DFT results

* [Ga(C$_2$H$_7$NO)(C$_2$H$_8$NO)(OH)(H$_2$O)$_2$]³⁺ in aqueous solution, octahedral, singlet, ligand bound by 2 alcohol OH and 1 amine N, protonated at amine N and coordinated alcohol O ×2; ligand, in any protonation state: ethanolamine: ωB97M-V/SMD//B3LYP-D4 with no outer waters IAO partial charge of Ga 1.31 e, intrinsic atomic orbital (IAO) charge of the C$_2$H$_7$NO ligand 0.57 e, intrinsic atomic orbital (IAO) charge of the C$_2$H$_8$NO ligand 1.13 e, IAO charge per coordinated H2O (avg.) 0.23 e, hydroxide ligand IAO charge -0.47 e, IAO charge on the most positive H 0.452 e
* aqueous [Ga(NO3)(H2O)5]²⁺, octahedral, singlet, ligand bound by 1 O; ligand, in any protonation state: nitrate: ωB97M-V/SMD//B3LYP-D4 with no outer waters IAO partial charge of Ga 1.41 e, intrinsic atomic orbital (IAO) charge of the NO$_3$ ligand -0.63 e, IAO charge per coordinated H2O (avg.) 0.25 e, IAO charge on the most positive H 0.459 e